{"compound": "S-substitutional Cl in freestanding ML 1T-HfS2", "method": "r²SCAN+rVV10", "remark": "depends on the cell's size; not checked against measurements", "zero-charge formation energy from gaseous Cl2 and α-S [eV]": -0.23}
{"compound": "free-standing 2H-phase MoSe2 monolayer with one Se atom replaced by CH", "method": "HSE06", "remark": "a lower bound, as the guest's own compounds aren't counted; not checked against measurements", "ΔHf of the neutral defect, Mo-rich, C referenced to graphite and H to H2 gas [eV]": 1.43, "ΔHf of the neutral defect, Se-rich, C referenced to graphite and H to H2 gas [eV]": 2.58}
{"compound": "substitutional Sn on the Mo site next to S vacancy in freestanding 2H-MoS2 monolayer", "method": "HSE06", "remark": "a lower bound, as the guest's own compounds aren't counted; not checked against measurements", "formation enthalpy of the neutral defect, ΔHf(q = 0), Mo-rich, Sn chemical potential set by α-Sn [eV]": 5.95, "formation enthalpy of the neutral defect, ΔHf(q = 0), S-rich, Sn chemical potential set by α-Sn [eV]": 4.49}
{"compound": "Zr_W–H_ad complex in free-standing monolayer 2H-WSe2", "method": "HSE06", "remark": "the same atoms are lower as another defect; a lower bound, as the guest's own compounds aren't counted; not checked against measurements", "neutral defect formation energy under W-rich conditions, with Zr referenced to hcp Zr and H to H2 gas [eV]": -0.56, "neutral defect formation energy under Se-rich conditions, with Zr referenced to hcp Zr and H to H2 gas [eV]": -2.50}
{"compound": "divacancy formed by removing one W atom and an adjacent S atom from a freestanding 2H-WS2 monolayer", "method": "HSE06", "remark": "not checked against measurements", "neutral formation energy E_form (μ_W from bcc W, μ_S from α-S) [eV]": 8.36, "neutral-state formation energy at the W-rich chemical potential limit [eV]": 6.99, "neutral-state formation energy at the S-rich chemical potential limit [eV]": 5.62}
{"compound": "Ag on Te's site in free-standing monolayer 2H-MoTe2", "method": "rev-vdW-DF2", "remark": "a lower bound, as the guest's own compounds aren't counted; not checked against measurements", "ΔEf, neutral charge state, Mo-rich, Ag supplied by fcc Ag [eV]": 2.25, "ΔEf, neutral charge state, Te-rich, Ag supplied by fcc Ag [eV]": 2.51}
{"compound": "Pt-substitutional La in freestanding ML 1T-PtSe2", "method": "rev-vdW-DF2", "remark": "not checked against measurements", "formation energy when neutral (from double-hcp La and fcc Pt) [eV]": -2.65}
{"compound": "C-for-Se substitution in a freestanding monolayer of InSe", "method": "rev-vdW-DF2", "remark": "a lower bound, as the guest's own compounds aren't counted; not checked against measurements", "E_f(q=0) under In-rich conditions with graphite as the C reference [eV]": 3.76, "E_f(q=0) under Se-rich conditions with graphite as the C reference [eV]": 4.65}
{"compound": "vanadium on B's site in free-standing monolayer h-BN", "method": "HSE06", "remark": "depends on the cell's size; a hybrid suits the metal reservoir poorly; not checked against measurements", "neutral formation energy E_form (μ_V from bcc V, μ_B from α-B) [eV]": 3.87}
{"compound": "Hf-substitutional Mn in freestanding ML 1T-HfSe2", "method": "rev-vdW-DF2", "remark": "not checked against measurements", "formation energy when neutral (from α-Mn and hcp Hf) [eV]": 3.13}